[HSE06 ΔSCF on r2SCAN+rVV10 geometries] α-cristobalite SiO2(101) with 4.9 Q³ silanols/nm², C atom (in C6H16HfN2; bonded to 3 H and C; one of 2 alike) of the adsorbed product of the step O-H* + O-Hf(NEtMe)3* → (O)2Hf(NEtMe)2* + HNEtMe (earlier: Hf(NEtMe)4 binds at O-H and loses NEtMe as HNEtMe), coverage = 0.61/nm2 (remark: not checked against measurements; the product may have lower forms): C 1s binding energy shift relative to C bonded to 3 H and one C in gas-phase Hf(NEtMe)4 = 0.04 eV